DFT results

formula & case & theory & remark & result \\
\hline
manganese at the Σ5 (001) twist grain boundary in face-centered cubic rhodium & one segregated atom for every 0.72 nm² of boundary & RPBE & the same calculation in r2SCAN missed its lab check & segregation energy from a substitutional site in bulk Rh (negative if bound) (most stable site) -0.08 eV \\
Ni at the Rh(111)/β-Si$_{3}$N$_{4}$(0001) coincidence interface & on the highest-compression Rh site, 1 solute per 1.56 nm², 25:3 surface-cell ratio, 30° in-plane rotation, Si$_{3}$N$_{4}$ under 2% and 2% strain & DFT (r2SCAN) & not checked against measurements; an idealized interface, with no sites tried inside the Si3N4 & segregation energy from a substitutional site in bulk Rh (negative if bound) -0.26 eV \\
phosphorus at the coincidence-lattice interface of rhodium (111) with the aluminum-terminated (0001) face of α-phase Al$_{2}$O$_{3}$ & most open Rh site, solute density 1/0.75 nm⁻², coincidence cell 3:1, twist 30°, ε(Al$_{2}$O$_{3}$) = -2.2%, -2.2% & DFT (r2SCAN) & not checked against measurements; an idealized interface, with no sites tried inside the Al2O3; the cell's two interfaces act on each other across the thin layer; the host has moments that may be an artifact & segregation energy from a substitutional site in bulk Rh (negative if bound) -0.17 eV \\
Si at the Rh(111)/TaN(0001) coincidence interface with N-terminated WC-type TaN & solute substitution for Rh at a distance of 1.4 Å from the interface plane, one solute per 1.00 nm², 16:13 surface-cell coincidence, 13.9° rotation, strain on TaN 1.5% and 1.5% & DFT (r2SCAN) & not checked against measurements; an idealized interface, with no sites tried inside the TaN & segregation energy from a substitutional site in bulk Rh (negative if bound) -0.10 eV \\
Al segregant at the N-terminated Rh(111)/TiN(111) coincidence interface & solute substitution for Rh at a distance of 1.0 Å from the interface plane, one solute per 1.00 nm², 16:13 surface-cell coincidence, 13.9° rotation, strain on TiN -0.4% and -0.4% & DFT (r2SCAN) & not checked against measurements; an idealized interface, with no sites tried inside the TiN & segregation energy from a substitutional site in bulk Rh (negative if bound) -0.06 eV \\